DFT results

## Ti4Zn2O (20-3) surface (No. 12)
r²SCAN results
surface energy: 1.84 J/m2

## CrNi12Zn3 (113) surface (No. 123)
r²SCAN results
surface energy: 2.10 J/m2